Compound & System & Theory & Electronic DOS in a window of about ±0.2 eV centered on the Fermi energy [states/eV per atom] \\
\hline
rock-salt ZrC(001) & d$_{slab}$ = 9.3 Å & rVV10 & 0.154 \\